First-principles data

SrLaY2Se4 (P2/m) by r²SCAN+rVV10 => volume per atom 26.1 Å3/atom
SrMg<sub>2</sub>Au<sub>4</sub>Zn (R-3m) by r²SCAN => volume per atom 20.6 Å3/atom
YCo<sub>4</sub>Sn<sub>4</sub>Ge<sub>2</sub> (I-42m) by r²SCAN => volume per atom 17.4 Å3/atom
Ti<sub>4</sub>CrIn<sub>3</sub> (P4/mmm) by r²SCAN => volume per atom 17.8 Å3/atom
ZnCoPu2O8 (Cmmm) by r²SCAN+U => volume per atom 12.2 Å3/atom
SrMg<sub>2</sub>ZnGe (I4mm) by r²SCAN => volume per atom 23.4 Å3/atom
NaAgAlF<sub>6</sub> (P4<sub>2</sub>nm) by r²SCAN => volume per atom 12.4 Å3/atom
Ba<sub>4</sub>CaTa<sub>3</sub>O<sub>12</sub> (Im-3m) by r²SCAN => volume per atom 14.4 Å3/atom
K<sub>3</sub>Cu<sub>2</sub>NiF<sub>9</sub> (C2) by r²SCAN+U => volume per atom 13.1 Å3/atom
MnCoRuGe (F-43m) by r²SCAN => volume per atom 12.8 Å3/atom
Sr3PdBi2 (Pnma) by r²SCAN+rVV10 => volume per atom 33.0 Å3/atom
BaPbBr2F2 (P4mm) by r²SCAN => volume per atom 23.9 Å3/atom